With PBE+D3(BJ), we obtain for MoWS3Se (No. 8) (-3% (100) biaxial strain) a computed bandgap of 0.84 eV. With PBE, we obtain for SnGe2N4 (No. 74) (+2% biaxial strain in (001), no Poisson relaxation) a computed bandgap of 0.39 eV.